Simulation summary

[r2SCAN meta-GGA] γ-TiAl, point defect Ag_Ti, 1 in 16: density of states within about 0.4 eV of the Fermi energy = 0.787 states/eV per atom
[r2SCAN+SOC] BaHf3N4 [P63/mmc], point defect Zr_Hf (site 2 of 2), 1 in 18: density of states within about 0.4 eV of the Fermi energy = 0.257 states/eV per atom
[r2SCAN meta-GGA] Nb3Se4 [P63/m], point defect Te_Se (6-fold site), 1 in 24: a = 10.16 Å, lattice constant c = 3.497 Å, ⟨dNN⟩ (dopant site, 6-fold coordination) = 2.831 Å, relative change in volume per atom = 1.372 %
[r2SCAN+D3(BJ)-ATM] CaLaYAg [P4mm], (110) surface plane, 5.1 Å film: surface formation energy = 0.79 J/m2
[GGA-PBEsol] CdHgZn2Te4 [Cm]: hole effective mass (harmonic mean over directions) = 0.133 m_0, polycrystalline shear modulus in the Voigt-Reuss-Hill approximation = 17.58 GPa, VRH-averaged elastic modulus E = 46.66 GPa, Poisson's ratio (Voigt–Reuss–Hill average) = 0.327, polycrystalline longitudinal sound velocity = 3.272 km s⁻¹
[r2SCAN meta-GGA] CuO2Br [R-3m], (11-20) surface plane, 7.9 Å film: density of states within about 0.2 eV of the Fermi energy = 0.552 states/eV per atom, spin polarisation in the vicinity of the Fermi level = -12.96 %, largest local magnetic moment (spin contribution) = 0.665 μ_B
[r2SCAN+D3(BJ)] SrRu2O6 [P-31m] (remark: doubtful: a missing or small moment may come from starting with too little spin, or none): formation enthalpy = -1.59 eV atom⁻¹
[WC] LaCrAs2 [R-3m], (11-20) surface plane, 6.0 Å film: work function φ = 3.40 eV
[r2SCAN meta-GGA] Cs4CuAgNb2S8 [F222]: V/N = 32.2 Å3/atom
[HISS] Ga3Al2P4Sb [Imm2]: calculated minimum direct band gap = 1.775 eV
[MACE-MPA-0 (machine-learned potential)] TiTcPtAl [F-43m], neutral point defect Vac_Pt, 32-atom cell, from the pure elements: E_form = 3.41 eV
[r2SCAN meta-GGA] Mg3La4Y [P4/mmm], point defect Sr_Y, 1 in 4: density of states within about 0.4 eV of the Fermi energy = 1.143 states/eV per atom
[DFT-LDA] SrAg2Te2 [I4/mmm], point defect As_Te, 1 in 18 (remark: doubtful: it includes the strain energy of another functional's geometry): substitution energy E_sub = 0.82 eV
[r2SCAN meta-GGA] PdAuIn2 [Fm-3m], (110) surface, 9.4 Å film (remark: doubtful): density of states within about 0.2 eV of the Fermi energy = 0.384 states/eV per atom
[GGA-PBEsol] Fe5Co6Si [Immm]: density of states within about 0.4 eV of the Fermi energy = 0.851 states/eV per atom, spin polarisation in the vicinity of the Fermi level = -55.42 %, largest local magnetic moment (spin contribution) = 2.765 μ_B
[WC] In5Sn2Bi4 [P2/m], (100) surface, 8.3 Å film (remark: doubtful: it includes the strain energy of another functional's geometry): surface formation energy = 0.37 J/m2
[r2SCAN meta-GGA] BaRuRhP2 [I-4m2]: V/N = 19.9 Å3/atom
[r2SCAN meta-GGA] Co2Pt2Ni5 [C2/m]: Pt–neighbour distance averaged over the 12 closest atoms = 2.580 Å
[HSE06 hybrid DFT] Y2CoS [P21/m]: net magnetic moment μ = 0.20 μ_B/atom
[GGA-PBEsol] Sr5Ga2Al3Sn [P-6m2], point defect Pb_Ga, 1 in 6: density of states within about 0.4 eV of the Fermi energy = 0.362 states/eV per atom
[BLYP] Nb3Ni5Sb5 [C2], point defect Mn_Nb (site 1 of 2), 1 in 6 (remark: doubtful: it includes the strain energy of another functional's geometry): substitution energy E_sub = 1.45 eV
[HSE06 hybrid DFT] MgLaY, (100)-oriented film, about 8 Å thick: calculated band-gap energy = 0.00 eV
[r2SCAN meta-GGA] Cs3ClBr2 [P-3m1], (10-10) surface, 8.7 Å film: calculated minimum direct band gap = 3.833 eV
[HISS] Ga4SiO8 [C2/m], (001) surface plane, 22.6 Å film: calculated band-gap energy = 3.91 eV